Simulation summary

- alpha-quartz silica (space group P3$_2$21, no. 154), nearest-neighbor P$_{Si}$–V$_{O}$ pair, lowest formation energy configuration for each q: DFT-r2SCAN (remark: depends on the cell's size; not checked against measurements) pressure coefficient of ε(0/-1) − E$_V$ 40 meV/GPa, pressure coefficient of the energy separation from the (0/-1) level up to the CBM 53 meV/GPa